First-principles data

Crystal; Symmetry; Method; Formation energy [eV atom⁻¹]
UBO4; I41/amd, No. 141; r2SCAN+U; -3.1